DFT results

According to r²SCAN+U+rVV10, LiMg2FeO4 (Pmn21) has a largest longitudinal piezoelectric stress coefficient of 1.57 C/m², a largest longitudinal piezoelectric strain coefficient of 30.6 pC/N, a largest piezoelectric shear coefficient of 34.2 pC/N, a hydrostatic piezoelectric coefficient of 6.9 pC/N, a least principal strain coefficient in a field along the polar axis of -12.3 pC/N and a largest transverse coefficient e31,f of a clamped film of 1.68 C/m².